DFT results

Q: What does LDA give for ordered Al0.5In0.5P0.25As0.75 [Amm2]?
A: The bulk modulus is 70 GPa.

Task: estimate the MACE-MPA-0 (machine-learned potential) result for TiVSi4 [Amm2].
Answer: bulk modulus 126 GPa

Task: estimate the bond-order (force field) result for ordered Cd0.8Zn0.2Te [Imm2].
Answer: bulk modulus 40 GPa

Q: What does SevenNet-l3i5 (machine-learned potential) give for TiBiScRuO6 [R3]?
A: The bulk modulus is 142 GPa.

Task: estimate the PET-MAD-S 1.6 (machine-learned potential) result for Cd2SnS3 [P21/m].
Answer: bulk modulus 67 GPa

Task: estimate the PET-MAD-S 1.6+D3(BJ) (machine-learned potential) result for RbK5F6 [C2/m].
Answer: bulk modulus 36 GPa

Task: estimate the LDA result for InAlSb2 [P-4m2].
Answer: bulk modulus 52 GPa

Q: What does PBEsol give for InAlSe3 [R3c]?
A: The bulk modulus is 71 GPa.

Measurements on NaNbO3 (Pbcm) find a bulk modulus of 157.5 GPa (298 K).
Q: What does PET-OMat-S (machine-learned potential) give for ilmenite-type NaNbO3 [R-3]?
A: The bulk modulus is 75 GPa.

Q: What does MACE-MPA-0 (machine-learned potential) give for InGaSeTe [C2]?
A: The bulk modulus is 13 GPa.

Q: What does MACE-MPA-0 (machine-learned potential) give for ordered In0.5Ga0.5AlSe3 [P1]?
A: The bulk modulus is 29 GPa.

Task: estimate the PBEsol result for NbMo2 [P-3m1].
Answer: bulk modulus 249 GPa

Q: What does PBEsol give for RbK2AuO [P4/mmm]?
A: The bulk modulus is 21 GPa.

Task: estimate the MACE-MPA-0 (machine-learned potential) result for Ga3NPAs [Cm].
Answer: bulk modulus 69 GPa

Task: estimate the PBEsol result for ordered KI0.75Cl0.25 [Im-3m].
Answer: bulk modulus 16 GPa

Task: estimate the LDA result for Mg4SiGe [P4/mmm].
Answer: bulk modulus 59 GPa

Q: What does SevenNet-0 (machine-learned potential) give for LuScTa2O8 [Cm]?
A: The bulk modulus is 151 GPa.

Q: What does PET-MAD-S 1.6+D3(BJ) (machine-learned potential) give for ordered AlAs0.75P0.25 [P-43m]?
A: The bulk modulus is 72 GPa.

Q: What does PET-OMat-S (machine-learned potential) give for CaNiZnP2 [I-4m2]?
A: The bulk modulus is 72 GPa.

Q: What does MACE-MPA-0 (machine-learned potential) give for ZrTi2N3 [Immm]?
A: The bulk modulus is 248 GPa.

Task: estimate the revPBE result for CdInGaSe4 [I-4].
Answer: bulk modulus 27 GPa

Q: What does GFN1-xTB (tight binding) give for In3P2As [Cm]?
A: The bulk modulus is 63 GPa.

Q: What does EAM (force field) give for TaWCo4 [P-6m2]?
A: The bulk modulus is 207 GPa.

Task: estimate the PBE result for Cu6AlSn [Pmm2].
Answer: bulk modulus 120 GPa